Computed values

Formula  Space group  Theory  Result
anti-Ruddlesden–Popper Ca4As2O  -  r2SCAN  band-gap shift per unit pressure -21.8 meV/GPa; calculated volumetric deformation potential of the energy gap 1.36 eV; calculated dE_g^dir/d ln V 1.10 eV; bulk modulus 62.4 GPa
Ce3ThU2N6  C2/m  r2SCAN  magnitude of the Ce spin magnetic moment with spin-orbit coupling 0.65 Bohr magnetons; magnitude of the U spin magnetic moment with spin-orbit coupling 0.91 Bohr magnetons